compound & space group & functional & remark & ΔH_mix relative to B2NP (P3m1) and B2NSb (P3m1) [meV atom⁻¹] \\
\hline
B6N3SbP2 & P31m, #157 & PBE+rVV10L & doubtful: it includes the strain energy of another functional's geometry & 46.14 \\